Q: What does r2SCAN give for an In atom (bonded to 6 O at 2.07 to 2.27 Å) in a-InGaZnO$_4$ cooled at a rate of 3 × 10¹² K/s (defect-free, quenched sample 6) (remark: such values missed their lab check, which had only other elements; a learned potential made the glass; the sign means little, as η is near 1)?
A: The ¹¹⁵In nuclear quadrupole coupling constant (C_Q) is 94 MHz and the η$_Q$ is 0.94.

Task: estimate the DD-RSH-CAM result for a nickel-on-magnesium substitution in Mg1 Se2 Zn1 in P$\bar{4}$m2 (an ordered alloy) (remark: this charge state isn't settled).
Answer: nearest-neighbour Ni–Se distance, charge state +1 2.45 Å, off-centre displacement of the Ni atom at charge +1 0.02 Å, nearest-neighbour Ni–Se distance, charge state 0 2.48 Å and off-centre displacement of the Ni atom at charge 0 0.09 Å

Q: What does HSE06 give for indium substituting for hafnium near the interface of amorphous HfO$_2$ on amorphous InGa$_3$Zn$_2$O$_8$ (0.4 Å into the amorphous HfO2 from interface 1, at a site bonded to 6 O) (remark: one site in one model; a metastable level; this method missed its lab check)?
A: The thermodynamic charge-state transition energy (0/-1) measured from the valence band top of amorphous InGa$_3$Zn$_2$O$_8$ is 1.32 eV, the energy from the 0/-1 transition level up to the amorphous InGa$_3$Zn$_2$O$_8$ CBM is 1.54 eV, the thermodynamic charge-state transition energy (0/-1) measured from the valence band top of amorphous HfO$_2$ is 0.76 eV and the energy from the 0/-1 transition level up to the amorphous HfO$_2$ CBM is 4.79 eV.

Q: What does PBE0-D3(BJ) on r²SCAN+rVV10 geometries give for one He atom in amorphous TiSi2O6 (at one cell's bottleneck, in a ring of 3 Ti, 3 Si and 6 O atoms, centred 2.24 Å from the nearest atom of the undisturbed glass, closest contact He to O 2.38 Å) (remark: not checked against measurements; a learned potential made the glass)?
A: The E$_a$ for permeation (highest transition state on the easiest route through the glass vs. the free gas) is 0.26 eV and the diffusion barrier (highest point on the lowest-barrier path through the glass, relative to the lowest-energy site) is 0.33 eV.

Task: estimate the ωB97M-V/C-PCM//B3LYP-D4 result for W–N bond cleavage in WO$_2$(OH)-NHWO$_2$OH (a cluster model of an oxidized tungsten nitride surface) by HCl in aqueous solution (3 further explicit waters, etchant at 1 mol/L, its parts already together, a path on which the metal first binds the new group) (remark: this method missed its lab check; the change with temperature is unreliable; the metal has fewer neighbors than in many solids, so may react far more easily than its film; the metal may hold too few waters; ωB97M-V's barriers on metals are below measured ones; forms with a further bridge, which can be much lower, were left out).
Answer: log10 of the reaction rate per bond in 1/s from the Eyring equation at 80 °C with the preassociated etchant complex at 1 M 6.7

Task: estimate the rev-vdW-DF2 result for AlH$_2$F adsorbate on D0₂₃-type ZrAl$_3$(110), Al termination.
Answer: minimum Al(ads)-Al(surf) bond distance 2.70 Å, smallest bond length between Al of the adsorbate and Zr of the surface 2.90 Å, smallest bond length between F of the adsorbate and Al of the surface 1.89 Å, smallest bond length between H of the adsorbate and Al of the surface 1.74 Å, r(Al–F) within the adsorbate 1.86 Å and largest Al-H bond length inside the adsorbate 1.83 Å

Task: estimate the r²SCAN on r²SCAN+rVV10 geometries result for an O atom (bonded to H and C, and to Mg of the surface; donating an H bond to O) of intact adsorbed iPrOH on clean (100) surface of MgO (coverage 0.71 per nm²).
Answer: ground-state QTAIM charge of O -1.25 e, Bader charge on core-ionised O, counting the hole's positive charge -0.81 e and screening electrons gained by the adsorbate with the core hole (Bader count, which overstates charge transfer) 0.15

Q: What does r²SCAN + Kubo-Greenwood on PBEsol geometries give for randomly distributed substitutional Cu on Rh sites in metallic rhodium in Fm$\bar{3}$m (12.0 per 100 lattice sites, atoms at rest, averaged over directions)?
A: The electrical resistivity in the T → 0 limit is 28.1 μΩ-cm and the concentration-normalised residual resistivity of the defects is 2.3 μΩ cm per % of sites.

Q: What does r2SCAN give for a bismuth–nitrogen defect pair ($\mathrm{Bi_{Si}}$–$\mathrm{N_{i}}$) in elemental silicon-I (in its lowest form at each charge)?
A: The P$_{min}$ (q = 0), lowest principal value of the elastic dipole tensor P$_{ij}$ (P > 0 for expansion) is 9.6 eV, the intermediate principal elastic dipole component, charge 0 (sign convention: positive = expansive) is 10.5 eV and the P$_1$ in the 0 charge state (elastic dipole principal values ordered P$_1$ ≥ P$_2$ ≥ P$_3$, positive for dilatation of the crystal) is 22.0 eV.

Task: estimate the LAK on r²SCAN geometries result for a Ga atom (with a share of the trapped electrons; neighbours O at 1.88, 1.91 and 1.93 Å; nearest metal In at 2.66 Å; 1.38 Å from the defect) at an O vacancy (charge 0; the missing O was bonded to 1 In and 2 Ga; nearest metals Ga at 1.4 Å, In at 2.0 Å, Ga at 2.7 Å, Ga at 2.9 Å and Ga at 3.3 Å) in a-InGaO (In:Ga = 1:5) (remark: such values missed their lab check; a learned potential made the glass).
Answer: ⁷¹Ga QCC (C_Q) -18.3 MHz and η$_Q$ 0.51

Q: What does HSE06 give for substitutional C on an O site with added H near the amorphous Al$_2$O$_3$/amorphous InGaZn$_4$O$_7$ interface (1.9 Å into the amorphous InGaZn4O7 from interface 1) (remark: one site in one model; the glass itself may hold the carrier; the passivant doesn't stay bonded at the defect; includes a wider rearrangement of the stack; an unsure charge correction; this method missed its lab check)?
A: The thermodynamic charge-state transition energy (+7/0) measured from the valence band top of amorphous InGaZn$_4$O$_7$ is 2.44 eV.

Task: estimate the r2SCAN result for a free-standing 0.47 nm diameter [100] nanowire of Ru2Al3 in I4/mmm (4 atoms per repeat, as Al2Ru2) (remark: not checked against measurements; magnetic here, unlike the bulk, perhaps spuriously).
Answer: formation energy per atom relative to the bulk compound at 0 K (chemical potential of excess atoms taken from ruthenium metal) 1.883 eV/atom and excess energy per unit nominal surface area at 0 K with metallic ruthenium as the reference for surplus atoms 2.64 J m-2

Q: What does r2SCAN give for a lithium–vacancy defect pair ($\mathrm{Li_{Be}}$–$\mathrm{V_{Be}}$) in bromellite (beryllia) (in its lowest form at each charge) (remark: not checked against measurements)?
A: The (0/1-) acceptor level above the valence band is 0.99 eV, the dε(0/-1)/dP, referenced to the VBM is 3 meV/GPa and the pressure coefficient of the (0/-1) transition level relative to the conduction band, as depth below the CBM is 47 meV/GPa.

Q: What does rev-vdW-DF2//r²SCAN+rVV10 give for the reaction N-H* + TiF4 → N-TiF3* + HF (first ligand exchange) on TiN(111), with a full layer of NH in the places of the next N (0.93 nm² cell) (remark: not checked against measurements)?
A: The reaction energy from separated reactants to separated products is -0.23 eV, the ΔE$_{rxn}$ from the separated reactants to the adsorbed products, prior to desorption is -0.49 eV and the desorption energy of the gas-phase product is 0.26 eV.

Q: What does PBEsol ΔSCF on r²SCAN+rVV10 geometries give for a surface Hf atom (bonded to 6 O, and to O of the adsorbate; 1.9 Å below the adsorbate-free surface's top heavy atom) beside the adsorbed product of the step O-W(NtBu)2(NMe2)* + H2O → O-W(NtBu)2(OH)* + HNMe2 (earlier: W(NtBu)2(NMe2)2 binds at O-H and loses NMe2 as HNMe2) on hydroxylated ($\bar{1}$11) surface of monoclinic HfO$_2$ with 2.3 terminal and 2.3 bridging OH groups per nm² (coverage 0.76 per nm²) (remark: its lab check passed, but had no case like this; the product may have lower forms; less sure for a transition metal in a compound)?
A: The Hf 4f7/2 chemical shift referenced to the substrate's own Hf 4f7/2 line is -0.06 eV.

Q: What does HSE06 (partly with r²SCAN force constants) + T-matrix and Boltzmann transport give for an iridium-on-germanium substitution in zincblende GeSi in F$\bar{4}$3m (ordered model, neutral, 1 unpaired electron, 1e20 defects/cm³) (remark: the same calculation in r2SCAN missed its lab check; leaves out scattering by the defect's spin or reorientation; from a small supercell, whose images affect the defect strongly; the real, disordered material conducts heat much less well)?
A: The average rate of phonon scattering by defects at 0.5 THz is 0.25 ns⁻¹, the average rate of phonon scattering by defects at 1 THz is 8.7 ns⁻¹, the average rate of phonon scattering by defects at 1.5 THz is 410 ns⁻¹, the average rate of phonon scattering by defects at 2 THz is 110 ns⁻¹, the average rate of phonon scattering by defects at 3 THz is 84 ns⁻¹ and the average rate of phonon scattering by defects at 4 THz is 71 ns⁻¹.